Simulation summary

We ran PBEsol on r2SCAN+rVV10 geometries on the perovskite polymorph of BaZrO3 ((110) film at -2% biaxial strain, space group Imma, pseudocubic axes a ≤ b) (remark: this method missed its lab check) and found that its a-axis high-frequency permittivity ε_∞ is 4.96, its ion-clamped dielectric constant along b is 4.96 and its ε_∞ along c is 4.95. When the aqueous oxidation of the Si-H bond of Si-H at a corner of a ten-atom cage cut from silicon and capped with H, as on a (111) face (a cluster model of silicon) by H2O2 (3 further explicit waters, etchant at 1 mol/L, multistep oxidation) is calculated with ωB97M-V/C-PCM//B3LYP-D4 (remark: this method missed its lab check), the largest free energy barrier at 25 °C measured from the reactants or any preceding minimum is 150.4 kJ mol⁻¹ and the lg(k/s⁻¹) per bond from Eyring theory at 25 °C and c(etchant) = 1 mol/L is -13.6.